Calculated properties

Task: estimate the r2SCAN result for tetragonal Mg2Rh2Si (P4/mbm).
Answer: ρλ along the worst axis 20.8 ×10⁻¹⁶ Ω m²

Task: estimate the r2SCAN shifted to the HSE06 gap result for Tl2AgNp3O12 (R-3m).
Answer: calculated energy difference ΔE (absorption onset minus band gap) 0.60 eV, direct absorption onset at α = 10 μm⁻¹ 3.06 eV, α_direct at λ = 589 nm 0.00 per μm and ideal PCE at 0.5 μm absorber thickness (direct transitions only) 8.8 %

Task: estimate the r2SCAN result for MgRh4Sn6 (I-42m).
Answer: mean imaginary part of the interband dielectric function from 800 to 2500 nm 19

Q: What does r2SCAN+rVV10 shifted to the HSE06 gap give for Rb3AsBr6 (P21/c)?
A: The direct absorption onset at α = 1 μm⁻¹ is 3.94 eV, the calculated energy difference ΔE (absorption onset minus band gap) is 0.07 eV, the direct absorption onset at α = 10 μm⁻¹ is 4.01 eV, the α_direct at λ = 589 nm is 0.00 per μm and the ideal PCE at 0.5 μm absorber thickness (direct transitions only) is 0.1 %.

Task: estimate the r2SCAN result for hexagonal SrZr3N4 (P63/mmc).
Answer: σ_abs/V for a small spherical nanoparticle in water at λ = 400–700 nm 33 μm²/μm³ and σ_abs/V for a small spherical nanoparticle in water at λ = 700–1350 nm 7.4 μm²/μm³

Task: estimate the r2SCAN result for BaSc2O4 (C2/c).
Answer: C11 268 GPa, C12 91.5 GPa, C13 73.5 GPa, C22 207 GPa, C23 61.3 GPa and C33 244 GPa

Task: estimate the r2SCAN result for cubic Ir2NiGa (Fm-3m).
Answer: σ_abs/V for a small spherical nanoparticle in water at λ = 400–700 nm 12 μm²/μm³ and σ_abs/V for a small spherical nanoparticle in water at λ = 700–1350 nm 3.8 μm²/μm³

Q: What does r2SCAN give for Cr3Sn2Se6 (C2/m)?
A: The calculated band gap E_g is 0.00 eV.